amorphous Ga-Zn mixed oxide with a molar Ga-to-Zn ratio of 2:1, Ga atom (bonded to 4 O; 2.01 Å from the defect) at an O vacancy (charge +2; the missing O was bonded to 3 Ga; nearest metals Ga at 2.0 Å, Ga at 2.2 Å, Ga at 2.4 Å, Zn at 3.1 Å and Ga at 3.1 Å) | r²SCAN (remark: not checked against measurements; a learned potential made the glass; without the cell's charged background, about 0.2 eV higher per unit of positive charge; with the core hole its sign may differ) | initial-state gallium 1s core-electron binding energy minus its mean value in the film without defects: 0.29 eV | defect-induced initial-state shift in the Ga 1s binding energy of the same atom: 0.49 eV
gas-phase reaction HfCpEt3 → HfCpHEt2 + C2H4 | transition-state theory on ωB97M-V (remark: not checked against measurements; the saddle lies below the separated products) | log10 of the HPL rate constant k∞ in s⁻¹ at 200 °C: -1.0 | log10 of the HPL rate constant k∞ in s⁻¹ at 300 °C: 1.3 | log10 of the HPL rate constant k∞ in s⁻¹ at 400 °C: 2.9
hydroxylated m-HfO2(-111) slab with 2.3 singly coordinated and 2.3 bridge-bonded OH groups per nm² of surface, surface O atom (bonded to H and 2 Hf; 0.3 Å below the adsorbate-free surface's top heavy atom) beside the adsorbed product of the step O-H* + Ru(EtCp)2 → O-Ru(EtCp)* + EtCpH, coverage 0.76 per nm² | r²SCAN ΔSCF on r²SCAN+rVV10 geometries (remark: its lab check passed, but had no case like this; the product may have lower forms) | O 1s BE (vs. E_vac of the adsorbate-free surface, one-point calibration to experiment): 536.31 eV | ΔE_B(O 1s) relative to the substrate line: 1.10 eV | initial-state contribution to the O 1s core-level shift relative to the substrate peak: 0.16 eV | final-state relaxation term in BE(O 1s) − BE(substrate O 1s): 0.94 eV
one Ar atom on free-standing graphene with a 21.8° tilt boundary of pentagons and heptagons | RPBE-D3(0) on r²SCAN+rVV10 geometries (remark: r2SCAN+rVV10 missed its lab check on the few such cases measured) | E(physisorbed system) − E(clean surface) − E(free adsorbate): -0.082 eV
gaseous NbCl4I | PBE0-D3(BJ) | closest Nb-Cl separation between the central atom and its ligands: 2.264 Å | longest Nb-Cl bond length, centre to ligand: 2.312 Å | Nb-I bond length (central atom to ligand): 2.635 Å | intrinsic atomic orbital (IAO) charge of the central Nb atom: 1.17 e | net Bader charge on the Nb center: 2.30 e
a shorted capacitor of polar (Pca21) Hf0.5Zr0.5O2 (001) between Si-ended CoSi2(001) electrodes, 4 cation planes thick, ordered alloy, fluorite-type CoSi2 strained to fit the film, abrupt single-domain model, polarization counted from cubic fluorite | r²SCAN+rVV10 (remark: not checked against measurements) | mean cation–anion relative polar displacement along the plane normal in the bulk: 0.29 Å
Au (gold) (Fm-3m), extrinsic stacking fault (ESF) on (111) | PBEsol on r²SCAN geometries (remark: not checked against measurements) | planar fault energy: 33.5 mJ/m²
wurtzite ZnO (P63mc), vacancy of Zn next to interstitial H, in its lowest form at each charge | DD-r²SCAN (remark: not checked against measurements) | lowest principal value of the elastic dipole tensor for q = +1, E_F = E_VBM (positive = expansive): 3.6 eV | P_2 (principal elastic dipole components ordered P_1 ≤ P_2 ≤ P_3, positive = expansive), q = +1, E_F = E_VBM: 6.6 eV | highest elastic dipole principal value for the defect with charge +1, Fermi level at the top of the valence band (expansion positive): 7.1 eV
gas-phase reaction e + MnO2 → MnO + O⁺ + 2e | ωB97M-V//ωB97X-D3(BJ) (remark: not checked against measurements) | minimum energy thermochemically required for the reaction at 0 K: 17.65 eV
methyl-terminated OSG (SiCOH) with Me/Si ≈ 0.67 (Si27C18O45H54 cell), one N2 molecule, at one cell's bottleneck, centred 2 Å from the nearest atom of the undisturbed glass, closest contact N to H 2.61 Å | r²SCAN on r²SCAN+rVV10 geometries (remark: not checked against measurements; the glass is a bond-switching model; the top is approximate, as no saddle converged) | gas permeation barrier, taken as the maximum insertion energy along the easiest path through the glass with respect to the free gas: 0.21 eV | diffusion activation energy E_D (maximum along the most favourable pathway through the glass, measured from the most stable site): 0.28 eV
polar orthorhombic Hf0.5Zr0.5O2 whose cation sites are 6.25% Y and 3.12% Ti, with 1.56% of the O sites vacant to compensate, stress-free, one quasi-random Zr15Hf14Y2TiO63 cell, lowest unconstrained path found for polarization reversal in 32 formula units | PBEsol (remark: not checked against measurements) | barrier height for polarization switching: 25.2 meV per formula unit
F adatom on free-standing monolayer GaTe | dielectric-dependent range-separated hybrid r²SCAN (remark: the same atoms are lower as another defect; such values missed their lab check) | (+1/0) thermodynamic transition level above the valence band edge: 1.25 eV | donor ionization energy (+1/0): 1.58 eV | ε(+1/0) vs. vacuum: -4.84 eV | acceptor ionization energy (0/-1): 1.47 eV | (0/-1) thermodynamic transition level below the conduction band edge: 1.37 eV | ε(0/-1) vs. vacuum: -4.62 eV
1H-NbS2 monolayer, free-standing, with one top-side S point vacancy and one Sc atom, where it lands from below | rev-vdW-DF2 (remark: the same calculation in r2SCAN+rVV10 missed its lab check) | z (mid-plane of the sheet = 0): -2.65 Å
SiO2 (amorphous, densified), one He atom, at one cell's bottleneck, in a ring of 8 Si and 8 O atoms, centred 1.91 Å from the nearest atom of the undisturbed glass, closest contact He to O 2.16 Å, at the transition state | r²SCAN+rVV10 (remark: the glass is a bond-switching model) | guest harm. vib. freq. (highest, glass fixed): 590 cm^-1 | harmonic wavenumber ν̃ of the 2nd highest guest mode in a rigid glass matrix: 300 cm^-1
As substituting for Si at the Σ5 (310)[001] symmetric tilt grain boundary in diamond-cubic Si, substituting for Si 0.9 Å from the boundary plane, charge 0, one solute atom per 0.94 nm² | r²SCAN (remark: not checked against measurements; a carrier is delocalized, so it depends on the cell's size) | ΔE_seg (bulk Si substitutional reference, negative = exothermic segregation): -0.06 eV
unimolecular decomposition WCl5(NCO)⁻ → Cl⁻ + WCl4(NCO) in vacuum | ωB97M-V//ωB97X-D3(BJ) (remark: not checked against measurements; far from the other functionals) | fragmentation energy at 0 K: 2.77 eV